{"formula": "NiRhIr4", "sg": "P4/mmm", "xc": "r²SCAN", "shear modulus G [GPa]": 195, "Young's modulus E [GPa]": 489, "Poisson coefficient": 0.25, "crystal density [g/cm^3]": 19, "bulk modulus (K) [GPa]": 331, "universal elastic anisotropy (AU)": 0.25}
{"formula": "MgCu", "sg": "R-3m", "xc": "r²SCAN", "volume-normalized absorption cross section of a small nanosphere in water (400–700 nm) [μm²/μm³]": 19, "volume-normalized absorption cross section of a small nanosphere in water (700–1350 nm) [μm²/μm³]": 2.8}
{"formula": "Zr6Pd5Zn", "sg": "P-1", "xc": "r²SCAN", "DOS at EF [per eV per atom]": 0.76}
{"formula": "MgAu2Zn", "sg": "I-4m2", "xc": "r²SCAN", "nearest-neighbour Au–Zn distance [Å]": 2.77, "nearest-neighbour Mg–Au distance [Å]": 2.77}
{"formula": "LuMnF5", "sg": "C2/c", "xc": "r2SCAN+U", "me* at 4° from c [m₀]": 0.57, "electron effective mass along b [m₀]": 0.58, "effective electron mass at 4° to the a* axis [m₀]": 0.65}
{"formula": "VMo", "sg": "Cmmm", "xc": "r²SCAN", "remark": "metallic, and in good metals electrons carry most of the heat", "Wiedemann–Franz electronic thermal conductivity at room temperature [W/(m K)]": 92, "Pugh's ratio B/G": 3.13, "compressional wave velocity [km/s]": 6.28, "transverse speed of sound [km/s]": 2.97, "average sound velocity [km/s]": 3.34, "Debye temperature [K]": 409, "minimal lattice thermal conductivity (k_min) [W/(m K)]": 1.1}
{"formula": "YGe", "sg": "I41/amd", "xc": "r²SCAN", "bulk modulus [GPa]": 83}
{"formula": "Rb3In3RhO8", "sg": "R-3m", "xc": "r²SCAN", "electron band mass [m₀]": 2.00}